Crystal, Symmetry, System, Functional, Remark, Result, observed
ordered WS₁.₅Se₀.₅, P2₁/m, "sheet, 1 layer", PBE+D3(BJ), -, cleavage energy 0.55 J/m2, -
rock-salt ScSe, Fm-3m, "(001) surface, 5.4 Å film", PBE, -, density of states within about 0.2 eV of the Fermi level 0.520 states/eV per atom, -
WO₂Br₂, Pmma, "sheet, 2 layers", HSE06@PBE, -, theoretical smallest direct gap 1.980 eV, -
LaRu₂P₂, I4/mmm, "Te atom occupying a P lattice site, 1 in 10", PBE, -, density of states within about 0.4 eV of the Fermi level 0.501 states/eV per atom, -
TiTaAl₄ (010), Amm2, 5.8 Å film, optB88-vdW, -, work function 4.55 eV, -
Co₃NiSi₂ (010), P2₁/m, 7.3 Å film, revPBE, doubtful: it includes the strain energy of another functional's geometry, surface energy 2.23 J/m2, -
In₂GaAl₂P₅, R3m, "Zn atom occupying an In lattice site (site 1 of 2), 1 in 8", PBEsol, -, lattice constant a 3.948 Å; lattice constant c 48.79 Å; mean distance from the doped site to its 4 nearest neighbours 2.345 Å; change in volume per atom -1.516 %, -
θ-Al₂O₃ (100), C2/m, 11.6 Å film, PBE0@PBE, -, electron affinity 1.88 eV, Al2O3 (amorphous): electron affinity = 3 eV
CuAuSn (001), I4/mmm, 12.8 Å film, LDA, doubtful, density of states within about 0.2 eV of the Fermi level 0.415 states/eV per atom, -
Au₃Cu₃Sn₂, Amm2, "neutral interstitial H, 32-atom cell", LDA, -, density of states within about 0.4 eV of the Fermi level 0.279 states/eV per atom, -
Hf₅Zr, P6̄m2, "W atom occupying a Hf lattice site (site 2 of 3), 1 in 20", r2SCAN, -, density of states within about 0.4 eV of the Fermi level 0.888 states/eV per atom, -
MgZnSe2, P3m1, -, HSE06@PBE, -, theoretical band gap 2.49 eV, -